Simulation summary

Nb2MoCu (P4/mmm, no. 123), neutral Cu-on-Nb antisite, pure-element reservoirs, 32-atom supercell by r2SCAN+D3(BJ)-ATM => defect formation energy 1.03 eV
CrAl8 (I4/mmm), neutral H interstitial, 27-atom cell, Cr-rich by DFT-LDA (remark: doubtful: it includes the strain energy of another functional's geometry) => defect formation energy 0.38 eV
T2-Ta5B2Si (I4/mcm, no. 140), neutral Si-on-B antisite, pure-element reservoirs, 32-atom supercell by HSE (remark: doubtful: it includes the strain energy of another functional's geometry) => defect formation energy 0.45 eV
ZrPdSn (P63/mmc, no. 194), neutral Pd vacancy, pure-element reservoirs, 36-atom supercell by r²SCAN => defect formation energy 1.46 eV